Computed values

Mo(NH₂)I* dissociation to MoI* + NH₂* on β-Mo₂N(001) (Mo/N termination) / rev-vdW-DF2 / Mo-N bond length in the transition state (breaking bond): 2.81 Å / imaginary frequency of the transition state (magnitude, rigid slab): 200 1/cm / transition-state net Bader charge of the adsorbate: -0.65 e / ZPVE correction to the forward barrier height: -0.04 eV